DFT results

InMe3 adsorbed on hydroxylated tetragonal SrTiO3(001), SrO-ended, with 3.3 OH that bridge two Sr and 3.3 lattice OH per nm², coverage 0.83 per nm², intact; r2SCAN+rVV10 (remark: the real surface's reconstruction is left out; the surface is metastable, as it has a lower form; a bond of the surface opens); net QTAIM charge of the adsorbate: -0.13 e; VL shift upon adsorption: 0.49 eV
amorphous In-Ga-Zn oxide (In:Ga:Zn = 3:2:1), O atom (of a hydroxyl; neighbours Ga at 1.87 Å (which has 4 O), In at 2.07 Å (6 O); H at 1.019 Å; 1.02 Å from the defect) at interstitial H (charge +1; as a hydroxyl; nearest metals Ga at 2.4 Å, In at 2.6 Å, In at 2.9 Å, In at 2.9 Å and In at 3.1 Å), 1 eV broadening, energy scale calibrated to ZnO's measured peak; LAK with a full core hole on r2SCAN geometries (remark: not checked against measurements; a learned potential made the glass; includes a lasting rearrangement of the glass); peak absorption cross section at the oxygen K edge (1st peak out of 2): 0.77 Mb; O K-edge XAS intensity at the top of peak 2 of 2 (as a cross section): 1.30 Mb
lateral In diffusion within the coincidence-lattice interface of Ir(111) on Ti-terminated TiN(111), matched at 16:13 surface cells, rotated by 13.9°, TiN strained by 0.8% and 0.8%; DFT-PBEsol (remark: the same calculation in r2SCAN missed its lab check; an idealized interface; metastable, as the host can rebuild around the defect); diffusion activation energy along [-101], including any defect formation: 3.81 eV; diffusion activation energy along [1-21], including any defect formation: 3.81 eV; activation energy difference relative to bulk diffusion, along the easiest direction: -0.47 eV; activation energy of the triple product sδD_gb minus that of bulk diffusion (easiest direction): -0.86 eV
amorphous In2O3, O atom (bonded to 3 In; 3.60 Å from the defect) at an O vacancy holding one H (charge +1; as H on metal; the missing O was bonded to 4 In; nearest metals In at 2.2 Å, In at 2.3 Å, In at 2.3 Å, In at 2.6 Å and In at 3.9 Å); HSE06 on r2SCAN geometries (remark: such values missed their lab check; a learned potential made the glass); C_Q(¹⁷O): 5.30 MHz